DFT results

[GGA-PBEsol] PbSn₂GeSeTe₃ (#6): average bond length from Ge to its 6 closest atoms = 3.064 Å, average bond length from Pb to its 6 closest atoms = 3.124 Å
[r²SCAN] PtPdNi2Ge4 (Pm): average bond length from Ge to its 6 closest atoms = 2.501 Å
[r²SCAN+rVV10] ordered Sn₀.₅Ge₀.₅As₂Te₄ (#12): average bond length from Ge to its 6 closest atoms = 2.978 Å, average bond length from Sn to its 6 closest atoms = 3.059 Å
[r²SCAN] Hf₃GeO₈ (#3): average bond length from Ge to its 6 closest atoms = 1.926 Å, average bond length from Hf to its 6 closest atoms = 2.082 Å